Calculated properties

With DFT-PBEsol, we obtain for the (211) surface of A15 Nb3Ga in Pm-3n a surface energy σ of 2.14 J/m².

With DFT-r2SCAN, we obtain for the (01-15) surface of LaHf3N4 in R-3m a surface energy σ of 1.58 J/m².

Calculations on the (01-12) surface of Fe7Co2 in P-3m1 with DFT-r2SCAN yield a surface energy σ of 2.71 J/m².

With DFT-r2SCAN, we obtain for the (103) face of intermetallic ZrNbCu in No. 129 a surface energy σ of 1.94 J/m².

Calculations on the (0001) face of Al2CNOSc in No. 166 with DFT-r2SCAN (remark: may be polar) yield a surface energy σ of 2.35 J/m².

Calculations on the (001) surface of InGaN2 in I-42d with r2SCAN+rVV10 (remark: may be polar) yield a surface energy σ of 2.50 J/m².

Calculations on the (100) face of BaLi2SiTe4 in No. 121 with DFT-r2SCAN yield a surface energy σ of 0.33 J/m².

With DFT-r2SCAN, we obtain for the (103) face of intermetallic TaCu3 in No. 123 a surface energy σ of 2.05 J/m².